Calculated properties

ωB97M-V/SMD//B3LYP-D4 gives the first saddle point for aqueous H<sub>2</sub>O<sub>2</sub> cleaving the Ga-O bond of GaCl<sub>2</sub>(H<sub>2</sub>O)-OGa(OH)<sub>2</sub>(H<sub>2</sub>O) (cluster model for Ga<sub>2</sub>O<sub>3</sub>), with the O-O bond of H<sub>2</sub>O<sub>2</sub> unbroken (3 further explicit waters, etchant at 1 mol/L, a path on which the metal first binds the new group; at this point: Ga-O forms and H transfer) a Wiberg bond index of the Ga–O bond to the leaving group of 0.49, a partial charge on the central Ga from IAO population analysis of 1.04 e, an IAO charge on the leaving O of -0.81 e and a Wiberg index of the developing Ga···O bond of 0.29.